Simulation summary

We ran GGA-PBEsol on a (11$\bar{2}$0) slab of BaPdP (space group No. 194) (10.4 Å thick layer) (remark: doubtful) and found that its DOS near E$_{F}$ (about ±0.2 eV) is 0.753 states/eV per atom.
When an ultrathin sheet of AlAsSiS (space group No. 156) (1-layer) is calculated with rVV10 (remark: doubtful), the ionization energy is 5.8 eV.
When CaAuPb2 (space group P4/nmm) is calculated with LDA, the DOS near E$_{F}$ (about ±0.4 eV) is 0.479 states/eV per atom.
We ran MACE-MPA-0 (machine-learned potential) on Nb$_{2}$ZrCr (space group No. 65) and found that its volume is 18 Å³ per atom.
When an ultrathin sheet of Sr$_{2}$TeBr$_{2}$ (space group No. 166) (3 ML) is calculated with optB88-vdW, the ionization energy is 6.0 eV.
We ran vdW-DF2 on the (0001) surface of Ti4Ir2Co (space group R-3m) (13.8 Å film) and found that its work function Φ is 2.7 eV.
We ran r²SCAN on Sc$_{4}$FeZn$_{3}$ (space group No. 123) and found that its formation enthalpy is -0.3 eV atom⁻¹.
When a Sn atom occupying a Ta lattice site in Ta$_{2}$O$_{5}$ (space group No. 65) (1 out of 8) is calculated with revTPSS, the calculated maximum gap around the Fermi energy is 2.451 eV and the calculated ε(lowest unoccupied) − ε(highest occupied) is 0.000 eV. In experiments on Ta2O5 (phase not stated), the band gap is 4.0 eV (n-type).
We ran GGA-PBEsol on a (010) slab of Sc$_{2}$MnRh$_{3}$ (space group No. 65) (13.1 Å thick layer) and found that its surface formation energy is 1.9 J m⁻².
When a Zn atom occupying a Hf lattice site in CdI2-type HfTe$_{2}$ (1 out of 9) is calculated with rVV10, the energy of substitution is 2.6 eV.
We ran HSE06 on a Fe atom occupying a Ge lattice site (site 1 of 2) in GeS$_{2}$ (space group No. 43) (1 out of 12) and found that its calculated maximum gap around the Fermi energy is 1.428 eV, its calculated ε(lowest unoccupied) − ε(highest occupied) is 1.428 eV, its total spin magnetic moment of the cell is 4 μB and its max. atomic spin moment m$_{s}$ is 3.775 μB. Experimentally, undoped GeS2 (amorphous) has an optical gap of 3.2 eV (298 K, approximate).
We ran SevenNet-l3i5 (machine-learned potential) on a (100) slab of Pb$_{2}$SeTe (space group No. 31) (6.8 Å thick layer) and found that its surface formation energy is 0.4 J m⁻².